DFT results

Formula	Symmetry	Functional	Pd-4d N(E_F) per eV per Pd atom	Ga-4s N(E_F) per eV per Ga atom	Ga-4p N(E_F) per eV per Ga atom
Ga₂Pd₂Mg₇	C2/m, monoclinic	r2SCAN	0.11	0.090	0.49